DFT results

Task: estimate the rev-vdW-DF2 result for GeO₂Zn (C2/m) (under 6 GPa).
Answer: length of lattice vector a 4.353 Å, b-axis lattice constant 4.226 Å, lattice parameter c 9.798 Å, theoretical density 6.272 g cm⁻³, mean nearest-neighbor separation 2.032 Å and shortest Zn nearest-neighbour distance 2.092 Å

Q: What does DFT-PBE give for ordered Rb₀.₅K₀.₅DyS₂ (C2/m) (-1% biaxial strain parallel to (001))?
A: The length of lattice vector a is 15.08 Å, the b-axis lattice constant is 4.036 Å, the lattice parameter c is 7.102 Å, the theoretical density is 4.493 g cm⁻³, the mean nearest-neighbor separation is 2.882 Å and the shortest K nearest-neighbour distance is 3.224 Å.

Q: What does DFT-PBE give for ordered MgGe₀.₅Si₀.₅N₂ (Pc) (uniaxially strained by +0.75% along [010])?
A: The length of lattice vector a is 5.122 Å, the b-axis lattice constant is 5.469 Å, the lattice parameter c is 8.306 Å, the theoretical density is 3.715 g cm⁻³, the mean nearest-neighbor separation is 1.855 Å and the shortest Mg nearest-neighbour distance is 2.072 Å.

Task: estimate the DFT-PBEsol result for Al₂GaIn₃N₆ (Cm) (uniaxially strained by -2% along [100]).
Answer: length of lattice vector a 16.90 Å, b-axis lattice constant 3.345 Å, lattice parameter c 5.478 Å, theoretical density 5.920 g cm⁻³, mean nearest-neighbor separation 1.955 Å and shortest N nearest-neighbour distance 1.867 Å

Q: What does PBE+U give for Al₆Cu₅EuIn (Imm2)?
A: The length of lattice vector a is 5.213 Å, the b-axis lattice constant is 8.969 Å and the lattice parameter c is 8.877 Å.

Task: estimate the DFT-PBE result for AgF₅Li₄ (R-3m) (+1% biaxial strain parallel to (0001)).
Answer: length of lattice vector a 2.958 Å, lattice parameter c 38.57 Å, theoretical density 3.930 g cm⁻³, mean nearest-neighbor separation 2.098 Å, shortest Ag nearest-neighbour distance 2.508 Å and distance from silver to the furthest atom in its first coordination sphere 2.508 Å

Task: estimate the PBE+U result for perovskite thulium nickelate (Pnma).
Answer: length of lattice vector a 5.614 Å, b-axis lattice constant 7.379 Å and lattice parameter c 5.151 Å

Task: estimate the rev-vdW-DF2 result for GaGe₂SbTe₅ (P3m1) (under 1 GPa).
Answer: length of lattice vector a 4.169 Å, lattice parameter c 16.53 Å, theoretical density 6.508 g cm⁻³, mean nearest-neighbor separation 2.914 Å, shortest Ge nearest-neighbour distance 2.922 Å and distance from germanium to the furthest atom in its first coordination sphere 2.971 Å